Calculated properties

formula  space group  case  theory  volume [Å^3/atom]
NaFeN  P6_3mc  -0.5% equibiaxial strain in (10-10)  DFT-PBE  12.8
NbW3S7Se  P3m1  +1% uniaxial strain along [1-100]  PBE+D3(BJ)  18.1
CuBiV2O7  C2  -  DFT-PBEsol  13.3
Mg3Zn4O7  R3m  +1% equibiaxial strain in (11-20)  rigid-ion Morse (force field)  12.0
CaCd2ZnO4  Pm  -  DFT-PBE  16.0
Pd3NiGe2Si2  Pm  -  DFT-PBE  15.2
BaSr2Ti3O9  P4/mmm  +1.6% equibiaxial strain in (001)  rigid-ion Morse (force field)  12.5
YGaSc2Al2N6  C2  pressurized to 2 GPa  PET-OMat-S+D3(BJ) (machine-learned potential)  10.5